We ran DFT-PBEsol on GaIn₃As₃Sb (Pm, No. 6) (under uniaxial strain of +1.5% in the [001] direction) and found that its strain energy is 1.457 meV atom⁻¹ and its longitudinal stress in uniaxial tension (+) or compression (−) is 1.105 GPa. We ran rVV10 on Bi₂Cu₂O₂SSe (P4mm, No. 99) (under uniaxial strain of -1.2% in the [001] direction) and found that its strain energy is 0.479 meV atom⁻¹ and its longitudinal stress in uniaxial tension (+) or compression (−) is -0.722 GPa. When CoMn (Pm3̄m, No. 221) (under biaxial strain of +3.6% in the (110) plane, other dimensions fixed) is calculated with DFT-HSE06 (remark: doubtful), the strain energy is 13.77 meV atom⁻¹ and the mean in-plane normal stress in the tension-positive convention is 5.806 GPa. We ran HSEsol+SOC on SnInSb (P6₃mc, No. 186) (under uniaxial strain of -2.4% in the [0001] direction) and found that its strain energy is 3.483 meV atom⁻¹ and its longitudinal stress in uniaxial tension (+) or compression (−) is -1.342 GPa.